Simulation summary

formula & space group & case & functional & calculated electronic band gap [eV] \\
\hline
Na$_{2}$HCl & R$\bar{3}$m & - & GW (G0W0 from PBE) & 6.5 \\
ZrSn$_{2}$S$_{6}$ & P$\bar{3}$m1 & - & PBE+rVV10L & 0.9 \\
InBSb2 & P-4m2 & +1% biaxial strain in the (100) plane & PBEsol & 0.0 \\
Sn3Ge4Si3 & R3m & +3.6% shear strain between [1-100] and [0001] & PBEsol & 0.0 \\
HgB$_{2}$CSi & Pmn2$_{1}$ & - & rev-vdW-DF2 & 0.0 \\
CoNiSi$_{2}$ & P4mm & - & PBE & 0.0 \\
In$_{2}$Ga$_{2}$AlN$_{5}$ & C222$_{1}$ & - & HSE06@PBE & 1.6 \\
Sr$_{2}$ZrHfO$_{6}$ & P4mm & - & PBEsol & 3.4 \\